Compound  Symmetry  Theory  Computed difference between the minimum direct gap and the fundamental gap with the optimally tuned hybrid functional [eV]
InTaO3  C2/m  an optimally tuned hybrid (PBE-based, with a spin-orbit correction)  0.08
BaCu2SnS4  P3121  an optimally tuned hybrid (PBE-based, with a spin-orbit correction)  0.01
MgHgZn2S4  I-42m  an optimally tuned hybrid (PBE-based, with a spin-orbit correction)  0.00
Cs3VSe4  I-43m  an optimally tuned hybrid (PBE-based, with a spin-orbit correction)  0.00